Task: estimate the WC result for ZrHfMo (space group P3m1) (remark: doubtful).
Answer: mean Fermi velocity ⟨vF⟩ 3.309 10⁵ m/s

Q: What does r²SCAN give for GaAlP2 (space group Pmm2) (remark: without LO-TO splitting)?
A: The highest-frequency Γ mode without LO–TO splitting is 457 cm-1.

Q: What does ωB97X give for zinc silicon nitride (space group R3m) ((10-10) plane strained biaxially by -1%)?
A: The calculated band gap Eg is 7.28 eV.

Q: What does GGA-PBEsol give for InBiO4 (space group Cmmm)?
A: The atomic volume is 13.4 Å³ per atom.

Q: What does HSE give for Mo6AlSi (space group Pm-3)?
A: The electronic DOS in a window of about ±0.2 eV centered on the Fermi energy is 0.375 states/eV per atom.

Task: estimate the r²SCAN result for ZrGa2Al3 (space group P-4m2).
Answer: heat of formation -0.28 eV per atom

Q: What does r²SCAN give for Na2SrSnTe4 (space group I-42m)?
A: The average electron effective mass is 0.34 m_e.

Task: estimate the r²SCAN result for Fr3CsPt2H4 (space group Amm2).
Answer: maximum zone-centre phonon frequency ω_max of the modelled cell 1984 cm-1 and Fr2PtH2–Cs2PtH2 mixing energy (I4/mmm endmembers as reference) 0.604 meV per atom

Task: estimate the GGA-PBEsol result for MgZn4Se3Te2 (space group Cm) (+2% biaxial strain in the (001) plane).
Answer: ΔE vs. the undeformed cell 4.835 meV per atom and direction-averaged in-plane stress σip (positive for tension) 1.507 GPa

Q: What does rev-vdW-DF2 give for YHf2N3 (space group P-3m1)?
A: The electronic DOS in a window of about ±0.2 eV centered on the Fermi energy is 0.249 states/eV per atom.

Task: estimate the TM result for NbPd2Al3 (space group P4/mmm).
Answer: heat of formation -0.67 eV per atom

Task: estimate the GGA-PBEsol result for GaAlN2 (space group R3m) (+2% biaxial strain in the (10-10) plane, other dimensions held).
Answer: static dielectric constant κ 10.0

Q: What does DFT-LDA give for LaAuS2 (space group C2/m)?
A: The lowest optical phonon frequency at Γ (imaginary shown as negative) is 41.99 cm-1.

Task: estimate the PBEsol+D3(BJ) result for Li10N3Br (space group P-6m2).
Answer: calculated smallest direct gap 1.746 eV

Q: What does optB86b-vdW give for Ti2TaNbC4 (space group P2/m)?
A: The electronic DOS in a window of about ±0.2 eV centered on the Fermi energy is 0.314 states/eV per atom.

Q: What does HSE give for CsRb2Ir3Se6 (space group Cm) (lattice parameters set to CsRb2Ir3S6 values)?
A: The lowest optical phonon frequency at Γ (imaginary shown as negative) is 74.08 cm-1.

Task: estimate the HISS+SOC result for L12 Pt3Sn ((111) plane strained biaxially by +1%).
Answer: lowest optical phonon frequency at Γ (imaginary shown as negative) 92.95 cm-1

Task: estimate the SevenNet-l3i5 (machine-learned potential) result for KRb2TeF (space group P4/mmm).
Answer: bulk modulus B 20 GPa

Q: What does r2SCAN+SOC give for Pd2Cl5F3 (space group Cm)?
A: The atomic volume is 19.3 Å³ per atom.

Task: estimate the MACE-MPA-0 (machine-learned potential) result for In3NAsSb (space group P3m1).
Answer: heat of formation 0.15 eV per atom

Q: What does GGA-PBEsol give for CaCuZnAl (space group R3m)?
A: The electronic DOS in a window of about ±0.2 eV centered on the Fermi energy is 0.418 states/eV per atom, the mean Fermi velocity ⟨vF⟩ is 6.637 10⁵ m/s, the G_Hill is 34.95 GPa, the Hill Young's modulus EH is 87.09 GPa, the C11 is 152.3 GPa and the C12 is 45.15 GPa.

Q: What does optB88-vdW give for ZrTiTe4 (space group P2/m) (P = 1.5 GPa)?
A: The electronic DOS in a window of about ±0.2 eV centered on the Fermi energy is 0.380 states/eV per atom.

Q: What does HSE06+D3(BJ) give for In2Ga2S3Se (space group R3m) ((0001) plane strained biaxially by +1%)?
A: The calculated band gap Eg is 1.50 eV.

Q: What does PET-OMat-S (machine-learned potential) give for PtCu5 (space group P2/m)?
A: The atomic volume is 12.5 Å³ per atom.